LAK on r²SCAN geometries run on a-In-Ga-O (cation ratio In:Ga = 1:5), Ga atom (neighbours O at 1.84, 1.84 and 1.86 Å; H at 1.67 and 1.93 Å; nearest metal In at 2.91 Å; 1.61 Å from the defect) at an O vacancy holding two H (charge 0; as two H on metals; the missing O was bonded to 1 In and 2 Ga; nearest metals Ga at 1.6 Å, Ga at 2.1 Å, In at 2.4 Å, Ga at 3.2 Å and Ga at 3.6 Å) (remark: such values missed their lab check; a learned potential made the glass) finished: nuclear quadrupole coupling constant C_Q of ⁷¹Ga = 31.5 MHz, asymmetry parameter of the nuclear quadrupole interaction = 0.18
HSE06 on r²SCAN geometries run on a-Ga-Zn-O (cation ratio Ga:Zn = 5:1), Ga atom (bonded to 4 O; 2.52 Å from the defect) at an O vacancy holding two H (charge 0; as two H on metals; the missing O was bonded to 3 Ga; nearest metals Ga at 1.7 Å, Ga at 1.9 Å, Ga at 2.3 Å, Ga at 3.3 Å and Ga at 3.4 Å) (remark: such values missed their lab check; a learned potential made the glass) finished: nuclear quadrupole coupling constant C_Q of ⁷¹Ga = -12.5 MHz
LAK on r²SCAN geometries run on a-In-Ga-O (cation ratio In:Ga = 1:2), Ga atom (bonded to 5 O; 3.64 Å from the defect) at an O vacancy holding one H (charge +1; as H on metal; the missing O was bonded to 3 Ga; nearest metals Ga at 1.9 Å, Ga at 1.9 Å, Ga at 2.6 Å, In at 3.2 Å and Ga at 3.3 Å) (remark: such values missed their lab check; a learned potential made the glass) finished: nuclear quadrupole coupling constant C_Q of ⁷¹Ga = -17.3 MHz
HSE06 on r²SCAN geometries run on a-Ga-Zn-O (cation ratio Ga:Zn = 2:1), Ga atom (bonded to 4 O at 1.82 to 1.88 Å) (the 3rd highest in coupling of 4 such), sample 3, generated by quenching, no defect introduced (remark: such values missed their lab check; a learned potential made the glass) finished: nuclear quadrupole coupling constant C_Q of ⁷¹Ga = -13.7 MHz
LAK on r²SCAN geometries run on a-Ga2O3, Ga atom (bonded to 5 O; 3.58 Å from the defect) at an O vacancy holding one H (charge +1; as H on metal; the missing O was bonded to 3 Ga; nearest metals Ga at 1.9 Å, Ga at 2.0 Å, Ga at 2.4 Å, Ga at 2.8 Å and Ga at 3.6 Å) (remark: such values missed their lab check; a learned potential made the glass; the sign means little, as η is near 1) finished: nuclear quadrupole coupling constant C_Q of ⁷¹Ga = 19.8 MHz
r2SCAN run on amorphous Ga-Zn oxide (Ga:Zn = 1:1), Ga atom (bonded to 4 O at 1.79 to 1.98 Å), defect-free, quenched sample 5 (remark: such values missed their lab check; a learned potential made the glass) finished: nuclear quadrupole coupling constant C_Q of ⁷¹Ga = -25.6 MHz, asymmetry parameter of the nuclear quadrupole interaction = 0.80